Calculated properties

DFT-PBEsol run on Sm₂Ti₂O₅S₂ (#139), (101)-oriented surface, 11.2 Å thin film finished: surface energy = 0.88 J/m²
HSE12s run on Sr₂CaNAs (#74), P_{As}, site fraction 1/8 finished: calculated widest gap near the Fermi level = 1.150 eV, calculated gap between filled and empty levels = 1.150 eV
PBEsol+DMFT run on CrMn₂Al (#123), Ga_{Al}, with 12.5% gallium finished: largest lasting moment of a d shell in the paramagnet = 3.011 μB, largest instantaneous moment of a d shell = 3.359 μB
DFT-HSE06 run on Sc₄InAlN₆ (#156), P_{N} (site 1 of 6), site fraction 1/24 (remark: doubtful: it includes the strain energy of another functional's geometry) finished: substitution energy = 3.90 eV
MACE-MPA-0 (machine-learned potential) run on PdRhAg (#10) finished: volume = 15.8 Å³ per atom
DFT-HSE06 run on La₂Sc₂N₂O₃ (#8) finished: calculated band gap = 2.65 eV
r2SCAN-L run on Y₄As₃Te (#194), neutral V_{As} (site 2 of 2), 48 atoms per supercell, pure elements as reference (remark: doubtful: it includes the strain energy of another functional's geometry) finished: defect formation energy = 4.32 eV
DFT-r2SCAN run on ordered Mg₀.₅Cd₀.₅Se (#115), P_{Se}, site fraction 1/16 finished: calculated widest gap near the Fermi level = 1.754 eV, calculated gap between filled and empty levels = 0.000 eV
DFT-PBEsol run on Sr₂CaInN (#123), La_{Sr}, site fraction 1/16 finished: density of states within about 0.4 eV of the Fermi level = 0.831 states/eV per atom
DFT-PBEsol run on WNi8 (I4/mmm) finished: energy of formation = -0.08 eV per atom
vdW-DF2 run on ZrTi₆Sb₆ (#191), (101̄1)-oriented surface, 4.3 Å thin film finished: work function = 4.60 eV
DFT (LDA) run on Y₅IrZn₄ (#123), (110)-oriented surface, 9.9 Å thin film finished: work function = 3.02 eV
optB88-vdW run on LaSc2In3 (P4/mmm), (110) surface, 10.2 Å film finished: density of states within about 0.2 eV of the Fermi level = 0.848 states/eV per atom
DFT-HSE06 run on PbCdSn₂Te₄ (#12), (010)-oriented surface, 11.1 Å thin film finished: electron affinity = 3.99 eV
DFT-PBEsol run on MnCrIr₆ (#187) finished: energy of formation = -0.19 eV per atom
HSEsol run on SrLaAgSTe₂ (#63), Bi_{Te}, site fraction 1/12 (remark: doubtful) finished: calculated widest gap near the Fermi level = 0.364 eV, net spin moment of the cell = 1 μB, largest spin moment on one atom = 0.260 μB